Simulation summary

| Compound | Space group | Functional | Mean electron mass [electron masses] |
|---|---|---|---|
| MgAgAsO4 | Cmcm | N12 | 0.35 |